GGA-PBEsol predicts that H diffusion along the coincidence interface of Ru(0001) with N-terminated WC-type TaN(0001) (periodic interface cell with 16:13 surface cells, 13.9° between the lattices, TaN strain 2.2% × 2.2%) (remark: the same calculation in r2SCAN missed its lab check; an idealized interface) has an activation energy including any defect formation (along [2-1-10]) of 0.74 eV, an activation energy including any defect formation (along [01-10]) of 0.74 eV, an activation energy in the easiest direction minus the bulk's of 0.16 eV and an activation energy in the easiest direction minus the bulk's, plus the segregation energy of 0.17 eV. RPBE predicts that Mo hopping along the coincidence-site interface of Ir(111) with Si-terminated cubic 3C-SiC(111) (periodic interface cell with 4:3 surface cells, 30° between the lattices, SiC strain 1.9% × 1.9%) (remark: the same calculation in r2SCAN missed its lab check; an idealized interface) has an activation energy including any defect formation (along [-101]) of 3.96 eV, an activation energy including any defect formation (along [1-21]) of 3.96 eV, an activation energy in the easiest direction minus the bulk's of -0.42 eV and an activation energy in the easiest direction minus the bulk's, plus the segregation energy of -0.47 eV. GGA-PBEsol gives interphase-boundary diffusion of Mn along coincidence-matched Rh(111)/β-Si3N4(0001) (periodic interface cell with 25:3 surface cells, 30° between the lattices, Si3N4 strain 2% × 2%) (remark: the same calculation in r2SCAN missed its lab check; an idealized interface) an activation energy including any defect formation (along [-101]) of 3.00 eV, an activation energy including any defect formation (along [1-21]) of 3.00 eV, an activation energy in the easiest direction minus the bulk's of -0.91 eV and an activation energy in the easiest direction minus the bulk's, plus the segregation energy of -1.17 eV. r²SCAN gives Ti diffusion along the Σ7 (21-30)[0001] symmetric tilt grain boundary in hcp Ru (remark: this method missed its lab check) an activation energy including any defect formation (along [4-510]) of 3.85 eV. GGA-PBEsol gives Al diffusion along the fcc Rh Σ3[1-10](112) STGB (remark: the same calculation in r2SCAN missed its lab check) an activation energy including any defect formation (along [1-10]) of 2.67 eV, an activation energy including any defect formation (along [11-1]) of 2.72 eV, an activation energy in the easiest direction minus the bulk's of -1.14 eV and an activation energy in the easiest direction minus the bulk's, plus the segregation energy of -1.25 eV. r²SCAN gives Mo diffusion along the coincidence interface of Ru(0001) with Si-terminated 3C-SiC(111) (periodic interface cell with 4:3 surface cells, 30° between the lattices, SiC strain 1.4% × 1.4%) (remark: this method missed its lab check; an idealized interface) an activation energy including any defect formation (along [2-1-10]) of 4.45 eV, an activation energy including any defect formation (along [01-10]) of 4.45 eV, an activation energy in the easiest direction minus the bulk's of -0.81 eV and an activation energy in the easiest direction minus the bulk's, plus the segregation energy of -1.24 eV. RPBE predicts that H diffusion along the Σ5(210)[001] STGB in fcc Ag (remark: the same calculation in r2SCAN missed its lab check) has an activation energy including any defect formation (along [001]) of 0.16 eV, an activation energy including any defect formation (along [1-20]) of 0.15 eV, an activation energy in the easiest direction minus the bulk's of 0.02 eV and an activation energy in the easiest direction minus the bulk's, plus the segregation energy of -0.14 eV. r²SCAN gives interfacial diffusion of Hf at the Rh(111)/α-quartz SiO2(0001) coincidence interface with O termination (periodic interface cell with 13:4 surface cells, 13.9° between the lattices, SiO2 strain -1.5% × -1.5%) (remark: this method missed its lab check; an idealized interface; metastable, as the host can rebuild around the defect) an activation energy including any defect formation (along [-101]) of 2.17 eV, an activation energy including any defect formation (along [1-21]) of 2.17 eV, an activation energy in the easiest direction minus the bulk's of -1.37 eV and an activation energy in the easiest direction minus the bulk's, plus the segregation energy of -3.90 eV. RPBE+D4 predicts that Mn diffusion along the coherent interface of Cu(111) with two sheets of h-BN (periodic interface cell with 1:1 surface cells, 0° between the lattices, BN strain 0.7% × 0.7%) (remark: the same calculation in r2SCAN missed its lab check; an idealized interface) has an activation energy including any defect formation (along [-101]) of 1.42 eV and an activation energy including any defect formation (along [1-21]) of 1.42 eV. r²SCAN predicts that P diffusion along the Σ5(210)[001] STGB in fcc Ir (remark: this method missed its lab check) has an activation energy including any defect formation (along [001]) of 1.74 eV, an activation energy including any defect formation (along [1-20]) of 2.05 eV, an activation energy in the easiest direction minus the bulk's of -0.39 eV and an activation energy in the easiest direction minus the bulk's, plus the segregation energy of -2.56 eV. RPBE predicts that Hf diffusion along the coincidence interface of Rh(111) with Al-terminated α-Al2O3(0001) (matched at 3:1 surface cells, rotated by 30°, Al2O3 strained by -2.2% and -2.2%) (remark: the same calculation in r2SCAN missed its lab check; an idealized interface; the cell's two interfaces act on each other across the thin layer) has an activation energy including any defect formation (along [-101]) of 2.33 eV, an activation energy including any defect formation (along [1-21]) of 2.33 eV, an activation energy in the easiest direction minus the bulk's of -0.95 eV and an activation energy in the easiest direction minus the bulk's, plus the segregation energy of -2.10 eV. rev-vdW-DF2 predicts that N diffusion along the coincidence interface of Ir(111) with two sheets of graphene (13:16 interface supercell, layers twisted by 13.9°, graphene lattice strained -0.5% and -0.5%) (remark: the same calculation in r2SCAN missed its lab check; an idealized interface) has an activation energy including any defect formation (along [-101]) of 0.90 eV, an activation energy including any defect formation (along [1-21]) of 0.90 eV, an activation energy in the easiest direction minus the bulk's of -1.16 eV and an activation energy in the easiest direction minus the bulk's, plus the segregation energy of -4.04 eV.